Calculated properties

When Br on O's site at the inversion domain boundary of the type IDB* on (10-10) in ZnO in P63mc (charge +1) is calculated with DFT (r2SCAN), the net atomic charge of Br from Bader analysis, site nearest the fault plane is -0.57 e, the shortest interatomic distance from Br at the site adjacent to the fault plane (closest site) is 2.428 Å, the Bader charge of Br far from the fault is -0.56 e and the nearest-neighbor distance of Br far from the fault is 2.452 Å.
We ran r2SCAN on r2SCAN+rVV10 geometries on a Br atom (in BBr2; bonded to B) of reacted BBr3 (split into BBr2 (on Cu) and Br (on Cu)) on uncovered (111) face of copper (coverage = 1.14/nm2) (remark: other products may be lower) and found that its Bader effective charge of bromine in the ground state is -0.55 e, its Br Bader charge (core-hole state, incl. hole charge) is -0.01 e and its Bader electron gain ΔN of the adsorbate in response to core ionization (overestimates the transferred charge) is 0.73.